Computed values

## Zn3HgSe2Te2 in Pmm2, orthorhombic
DFT (PBE) results
calculated band gap Eg: 0.3 eV

## VMoS2Se2 in P-6m2, hexagonal
SCAN results
remark: doubtful: the gap is so narrow that the bands may be crossed or inverted
calculated band gap Eg: 0.1 eV